We ran r²SCAN on Mg5CuZn [P4/mmm] and found that its states at the Fermi level is 0.35 per eV per atom.
When MgNiCu [Imma] is calculated with r²SCAN, the states at the Fermi level is 0.53 per eV per atom.
When Ca2Pt2O7 [Fd-3m] is calculated with r²SCAN, the states at the Fermi level is 0.49 per eV per atom.
We ran r²SCAN on Ca4GaP [P4/mmm] and found that its states at the Fermi level is 0.30 per eV per atom.
When YMgZn11 [C2/m] is calculated with r²SCAN, the states at the Fermi level is 0.19 per eV per atom.
When Ca2NiAl4Sn2 [I4/mmm] is calculated with r²SCAN, the states at the Fermi level is 0.34 per eV per atom.
We ran r²SCAN+rVV10 on MnTa2NbS8 [Pmm2] and found that its states at the Fermi level is 0.42 per eV per atom.
When Ca3Au7Ga4 [C2/m] is calculated with r²SCAN, the states at the Fermi level is 0.36 per eV per atom.
We ran r²SCAN on Sc7PS5 [Cmcm] and found that its states at the Fermi level is 0.47 per eV per atom.
We ran r²SCAN on Ru5Rh3 [Pmm2] and found that its states at the Fermi level is 0.93 per eV per atom.
When MgNi4Zn [F-43m] is calculated with r²SCAN, the states at the Fermi level is 0.90 per eV per atom.
We ran r²SCAN on Ca5Zn4Ge [P4/mmm] and found that its states at the Fermi level is 0.59 per eV per atom.
When Y3RhGa3Sn2 [P-62m] is calculated with r²SCAN, the states at the Fermi level is 0.33 per eV per atom.
We ran r²SCAN on La3Cu2AgIn3 [P-62m] and found that its states at the Fermi level is 0.62 per eV per atom.
We ran r²SCAN+rVV10 on La3SnN [P6_3/mmc] and found that its states at the Fermi level is 0.62 per eV per atom.
We ran r²SCAN on TiVMoMn [P4mm] and found that its states at the Fermi level is 1.16 per eV per atom.
We ran r²SCAN on Ni3Al9Si [P6_3/mmc] and found that its states at the Fermi level is 0.36 per eV per atom.
When La2NiIr3 [R-3m] is calculated with r²SCAN, the states at the Fermi level is 0.57 per eV per atom.
We ran r²SCAN on BaCu2Sn2 [I4/mmm] and found that its states at the Fermi level is 0.38 per eV per atom.
When Hf4AuGeN2 [P-6m2] is calculated with r²SCAN, the states at the Fermi level is 0.33 per eV per atom.
When ZrTi2Al [Cmcm] is calculated with r²SCAN, the states at the Fermi level is 0.44 per eV per atom.
When CaCu2Zn4 [I4/mmm] is calculated with r²SCAN, the states at the Fermi level is 0.31 per eV per atom.
We ran r²SCAN+rVV10 on La5SbS4 [I4/mmm] and found that its states at the Fermi level is 0.47 per eV per atom.
When CaYPd2Ga2 [P-3m1] is calculated with r²SCAN, the states at the Fermi level is 0.57 per eV per atom.